| Formula | Symmetry | System | Functional | Remark | Result |
|---|---|---|---|---|---|
| Sb | P4/mmm | - | r²SCAN+D3(BJ) | - | electronic density of states near the Fermi level (within about 0.4 eV) 0.479 states/eV per atom |
| Ba3NbTi2O9 | P4/mmm | - | GGA-PBE | doubtful | electronic density of states near the Fermi level (within about 0.4 eV) 0.191 states/eV per atom |
| SrMgPt₆O₈ | Pm3̄ | - | GGA-PBE | doubtful | electronic density of states near the Fermi level (within about 0.4 eV) 0.229 states/eV per atom |
| ZrMnSi | Pnma | ferromagnetically ordered | GGA-PBE | - | electronic density of states near the Fermi level (within about 0.4 eV) 0.737 states/eV per atom; spin polarization around the Fermi energy 13.30 %; largest local spin magnetic moment μ_spin 1.644 μB |
| TaPt₃Se₈ | P2/m | +1.2% isotropic strain within the (100) plane | r2SCAN meta-GGA | doubtful: the average over energy may be far from the value at the Fermi level itself, and can even change the other way | electronic density of states near the Fermi level (within about 0.4 eV) 0.342 states/eV per atom |
| Sr2HfRuO6 | P4/mcc | - | GGA-PBEsol | - | electronic density of states near the Fermi level (within about 0.4 eV) 0.466 states/eV per atom; largest local spin magnetic moment μ_spin 0.000 μB |
| VZr | Pm-3m | +2.4% uniaxial strain along [001] | r2SCAN meta-GGA | - | electronic density of states near the Fermi level (within about 0.4 eV) 0.576 states/eV per atom; largest local spin magnetic moment μ_spin 2.534 μB |
| MnFePtNi | Pmmm | ε_[001] = -1.5%, uniaxial | GGA-PBEsol | - | electronic density of states near the Fermi level (within about 0.4 eV) 0.919 states/eV per atom; largest local spin magnetic moment μ_spin 3.095 μB; elastic strain energy 1.868 meV atom⁻¹; uniaxial stress (+ tensile, − compressive) -2.993 GPa |
| TaSn3Se8 | P2/m | +0.5% biaxial strain in the (010) plane | PBE+D3(BJ) | - | electronic density of states near the Fermi level (within about 0.4 eV) 0.240 states/eV per atom; elastic strain energy 0.318 meV atom⁻¹; mean in-plane stress σ_∥ (positive = tensile) 0.412 GPa |
| Ta₆AlGeC₄ | P6̄m2 | - | r2SCAN meta-GGA | - | electronic density of states near the Fermi level (within about 0.4 eV) 0.303 states/eV per atom |
| V₅Si₃ | P6₃/mcm | - | GGA-PBEsol | - | electronic density of states near the Fermi level (within about 0.4 eV) 0.939 states/eV per atom; spin polarization around the Fermi energy 0.28 %; largest local spin magnetic moment μ_spin 0.099 μB |
| WTiO₄ | Pmmm | -1.5% isotropic strain within the (100) plane | vdW-DF2 | - | electronic density of states near the Fermi level (within about 0.4 eV) 0.581 states/eV per atom; elastic strain energy 5.091 meV atom⁻¹; mean in-plane stress σ_∥ (positive = tensile) -4.938 GPa |
| WMo₂ReS₈ | P3m1 | - | DFT-LDA | - | electronic density of states near the Fermi level (within about 0.4 eV) 0.253 states/eV per atom; largest local spin magnetic moment μ_spin 0.004 μB |
| Mo2SiGe3 | Pm | - | GGA-PBE | - | electronic density of states near the Fermi level (within about 0.4 eV) 0.141 states/eV per atom |
| Si2CGe | Pm | -2.25% biaxial strain in the (001) plane, other dimensions held | r2SCAN meta-GGA | - | electronic density of states near the Fermi level (within about 0.4 eV) 0.118 states/eV per atom |
| TiMoN₂ | P6̄ | - | GGA-PBEsol | - | electronic density of states near the Fermi level (within about 0.4 eV) 0.186 states/eV per atom |